The (0001) surface plane of trigonal silicon nitride (#164) was studied in r2SCAN meta-GGA, where its VBM depth below vacuum equals 7.07 eV.
Within r2SCAN meta-GGA, the (110) surface plane of ordoñezite (zinc antimonate) is found to have a VBM depth below vacuum of 7.59 eV.
Within r2SCAN meta-GGA, the (001) surface plane of orthorhombic Ag(HF)(NO3) (#19) is found to have a VBM depth below vacuum of 6.39 eV.
The (010) surface plane of orthorhombic chlorine pentafluoride (#62) was studied in r2SCAN meta-GGA, where its VBM depth below vacuum equals 9.66 eV.